## double perovskite AlSr$_{2}$SbO$_{6}$
LAK results
remark: doubtful
hole eff. mass (directional harmonic avg.): 0.990 m_e

## Cd$_{4}$SSe$_{2}$Te [Pmm2]
DFT (PBEsol) results
hole eff. mass (directional harmonic avg.): 0.140 m_e

## TaPb$_{2}$LaO$_{6}$ [C2/m], (001) in-plane biaxial strain of +2.4%, no out-of-plane cell relaxation
DFT (PBE) results
hole eff. mass (directional harmonic avg.): 0.954 m_e

## LiNbO3-type MgSiO$_{3}$, biaxially strained by -2.4% in the (0001) plane
DFT (r2SCAN) results
hole eff. mass (directional harmonic avg.): 1.691 m_e

## cubic perovskite cesium cadmium fluoride [Pm-3m]
RPBE+D3 results
remark: doubtful
hole eff. mass (directional harmonic avg.): 1.051 m_e

## Zn$_{2}$SiMoO$_{7}$ [Cm]
DFT (PBEsol) results
hole eff. mass (directional harmonic avg.): 1.998 m_e

## Zr$_{2}$PbSnO$_{6}$ [Pmm2]
DFT-LDA results
hole eff. mass (directional harmonic avg.): 0.579 m_e

## Al$_{3}$LuLa$_{2}$O$_{9}$ [Cmmm], 1.5 GPa
LAK results
hole eff. mass (directional harmonic avg.): 0.896 m_e

## CdBaAsF [P4/nmm], [001] axis strained uniaxially by +1%
DFT (r2SCAN) results
hole eff. mass (directional harmonic avg.): 0.423 m_e
energy relative to the unstrained structure: 0.272 meV atom⁻¹
uniaxial stress (tension positive): 0.424 GPa

## CuNbO3 [R-3c]
DFT-LDA results
hole eff. mass (directional harmonic avg.): 2.458 m_e

## hexagonal BN, (0001) in-plane biaxial strain of +3%, no out-of-plane cell relaxation
rev-vdW-DF2 results
remark: doubtful
hole eff. mass (directional harmonic avg.): 0.967 m_e

## Nb$_{4}$Ta$_{2}$O$_{15}$ [Cm]
rSCAN results
hole eff. mass (directional harmonic avg.): 2.053 m_e

## 4H-Si [P6$_{3}$/mmc], (11$\bar{2}$0) in-plane biaxial strain of +3%, no out-of-plane cell relaxation
DFT (PBE) results
hole eff. mass (directional harmonic avg.): 0.252 m_e
energy relative to the unstrained structure: 23.85 meV atom⁻¹
average in-plane normal stress (+ tensile, − compressive): 5.930 GPa
experiment: unstrained Si (Fd-3m): hole mass = 0.49 m_e (300 K)

## Hf2ZrTiO8 [Cm], +3% uniaxial strain along [001]
DFT (PBEsol) results
hole eff. mass (directional harmonic avg.): 2.574 m_e
energy relative to the unstrained structure: 9.015 meV atom⁻¹
uniaxial stress (tension positive): 7.419 GPa

## β-Sn3N4 [P63/m]
DFT-LDA results
remark: doubtful: the gap is so narrow that the bands may be inverted
hole eff. mass (directional harmonic avg.): 2.251 m_e

## Al$_{4}$PSb$_{3}$ [Amm2]
DFT (PBE) results
hole eff. mass (directional harmonic avg.): 0.181 m_e

## Zr$_{3}$PbO$_{4}$Cl$_{6}$ [Fm$\bar{3}$m], 12 GPa
r2SCAN+rVV10 results
remark: doubtful
hole eff. mass (directional harmonic avg.): 1.806 m_e

## MoAl$_{6}$O$_{12}$ [R$\bar{3}$], +1.12% shear deformation between [11$\bar{2}$0] and [1$\bar{1}$00]
DFT-LDA results
remark: doubtful
hole eff. mass (directional harmonic avg.): 2.546 m_e

## CoMgO$_{2}$ [Pmn2$_{1}$]
PBEsol+U results
remark: not the ground state; doubtful
hole eff. mass (directional harmonic avg.): 1.153 m_e

## GeO, sheet
DFT (r2SCAN) results
remark: doubtful
hole eff. mass (directional harmonic avg.): 1.528 m_e

## Ti$_{2}$ZrHfO$_{8}$ [C222]
DFT (PBE) results
remark: doubtful
hole eff. mass (directional harmonic avg.): 2.750 m_e

## Ni2GeO4 [Fd-3m]
DFT (PBE) results
hole eff. mass (directional harmonic avg.): 1.575 m_e
maximum atom-resolved spin moment: 1.600 μ_B
experiment: ordered moment = 2.2 μB (cubic, for Ni, 4.2 K)

## Sc$_{2}$YN$_{3}$ [C2/c]
DFT (r2SCAN) results
hole eff. mass (directional harmonic avg.): 0.362 m_e

## TiHfO$_{4}$ [Pnc2], biaxially strained by +2.4% in the (001) plane
DFT (PBE) results
hole eff. mass (directional harmonic avg.): 1.451 m_e
energy relative to the unstrained structure: 13.45 meV atom⁻¹
average in-plane normal stress (+ tensile, − compressive): 7.928 GPa